First-principles data

At the HSE06 level, Ce3CmO8 (Pm-3m, No. 221) shows a calculated least direct gap of 1.74 eV.

According to DD-r2SCANH with spin-orbit coupling, Ga2BeSe4 (Pmn21, No. 31) has a calculated band gap of 2.73 eV.

According to r2SCAN, CoVAs (F-43m, No. 216) has a magnetic moment of 0.33 μB per atom.

According to r2SCAN, Ti2Lu2O5Se2 (I4/mmm, No. 139) has a density of 6.68 g/cm³, an energy above competing phases of 14 meV/atom and a cohesive energy of 6.44 eV/atom.